First-principles data

[r²SCAN] hexagonal CaMo6Te6 (P-6, No. 174): lattice parameter a = 9.232 Å, c-axis lattice parameter = 4.590 Å
[PBEsol+D3(BJ)] calcium stannate (CaSnO3), slab model of the (110) surface, about 12 Å thick (on the ordered crystal's own axes), with Ba for the outermost Ca (remark: doubtful: the cells may differ in a second way, such as a distortion that only some of them made, so their differences needn't come from the stated change): computed minimum vertical band gap = 2.092 eV
[MACE-MPA-0 (machine-learned potential)] rhombohedral YBiC3N6 (R3c, No. 161): E_f = -0.41 eV atom⁻¹
[HSE06] trigonal MgPb2S3 (P-3m1, No. 164), Sb-on-S substitution (Sb_S) (next to 3 Mg and 3 Pb), 1 in 12: computed largest energy gap near the Fermi level = 0.798 eV, computed energy gap between occupied and unoccupied states = 0.000 eV
[LDA] monoclinic Cd3Sn2PbAs3Sb3 (Cm, No. 8): E_f = 0.04 eV atom⁻¹
[r²SCAN] rhombohedral Ni3Cu2(10-11) surface (R-3m, No. 166), 4.3 Å film: magnetic moment per atom = 0.47 μB per atom
[EAM (force field)] trigonal Co2Cu5Al5 (P3m1, No. 156) (remark: doubtful: it relaxed to a cell whose proportions differ from the given one's by over 8%): bulk elastic modulus = 85 GPa
[PET-OMAD-S (machine-learned potential)] ScAgTe2 (P-3m1), (10-10) surface, 10.8 Å film: E_surf = 0.50 J m-2
[r²SCAN] Ti2Al3 (P4/m), (110) surface, 13.3 Å film: DOS near EF (about ±0.2 eV) = 0.763 states/eV per atom
[r²SCAN] orthorhombic In4B4P2Sb3As3 (Fmm2, No. 42): ρ_calc = 5.505 g cm⁻³, average nearest-neighbor distance = 2.340 Å, lattice parameter a = 7.748 Å, b-axis length = 7.782 Å, c-axis lattice parameter = 23.11 Å, average distance from Sb to its 2 nearest neighbors = 2.339 Å
[HSE06] hexagonal LaH3O3, neutral interstitial Li (Li_i), 28-atom cell: largest atomic shift in the host crystal = 1.228 Å
[MS-B86bl] monoclinic Ga3SiCN3 (Pm, No. 6), neutral N on the Ga site (N_Ga) (site 1 of 3), 32-atom cell: net spin magnetisation per cell = 2 μ_B, highest spin moment of any atom = 0.812 μ_B